crystal & symmetry & case & theory & remark & result & measured \\
\hline
Si$_5$C$_3$Ge$_2$ & Cm & P atom occupying a Si lattice site (P$_{\mathrm{Si}}$) (site 5 of 5), 1/15 substitution & r²SCAN+D3(BJ) & - & density of states within about 0.4 eV of the Fermi level 0.121 states/eV per atom & - \\
ScGaO$_3$ & P6$_3$/mmc & - & GGA-PBEsol & - & volume 11.0 Å³ per atom & - \\
CoNiSi$_2$ & - & thin (010)-oriented layer, thickness ≈ 12 Å, indices referred to the ordered cell, Pt substituted for the outermost Co & GGA-PBEsol & - & work function 4.72 eV & - \\
TaWTe4 & P-6m2 & Sb substituting for W, 1 in 4 & r2SCAN meta-GGA & doubtful & density of states within about 0.4 eV of the Fermi level 0.567 states/eV per atom & - \\
K$_4$Cl$_3$Br & R-3m & Te atom occupying a Br lattice site (Te$_{\mathrm{Br}}$), 1/4 substitution & GGA-PBEsol & - & lattice constant a 4.459 Å; lattice constant c 44.65 Å; mean distance from the doped site to its 6 nearest neighbours 3.389 Å; change in volume per atom 1.525 % & - \\
TlGaSe2 & I4/mcm & (100) surface, 11.7 Å film & GGA-PBEsol & - & electron affinity 4.84 eV & - \\
Nb5Ge3 & Fmmm & neutral Ge vacancy (10-fold site), 32-atom cell, Nb-rich & DFT-LDA & - & formation energy 3.19 eV & - \\
Ga$_2$TeSe & P3m1 & 2D sheet, layer count 3 & PBE+D3(BJ) & - & mean distance to the nearest neighbour 2.514 Å; height between the outermost atoms 21.11 Å; mean spacing of the layers 8.104 Å & - \\
HfTi4Se10 & P-3m1 & Ta substituting for Ti (site 2 of 2), 1 in 12 & GGA-PBE & doubtful: it includes the strain energy of another functional's geometry & substitution energy 0.90 eV & - \\
Hf$_3$CN$_2$ & I4/mmm & neutral Hf vacancy (V$_{\mathrm{Hf}}$) (next to 4 C and 2 N), simulation box of 30 atoms & GGA-PBE & - & mean outward shift of the defect site's first shell of neighbours 0.070 Å; largest shift of a host atom 0.108 Å & - \\
VAg$_3$ & Pm-3m & - & GGA-PBE & - & elastic Debye temperature 229.8 K & - \\
(100)-oriented AlBP$_2$ surface & C2/m & 17.7 Å thick film & GGA-PBE & - & density of states within about 0.2 eV of the Fermi level 0.177 states/eV per atom & - \\
chernovite (YAsO$_4$) & - & neutral interstitial As (As$_{\mathrm{i}}$), simulation box of 36 atoms & GGA-PBEsol & - & net spin moment of the cell 1 μB; largest spin moment on one atom 0.083 μB & - \\
Li3N & P6/mmm & - & HSE06@PBE & - & computed band gap 2.08 eV & band gap 2.2 eV (300 K) \\
ZrTa$_4$C$_5$ & C2/m & Ti atom occupying a Ta lattice site (Ti$_{\mathrm{Ta}}$) (site 2 of 2), 1/12 substitution & GGA-PBEsol & - & density of states within about 0.4 eV of the Fermi level 0.289 states/eV per atom & - \\
In$_4$AlSb$_5$ & Cm & - & r2SCAN meta-GGA & - & formation energy -0.24 eV per atom & - \\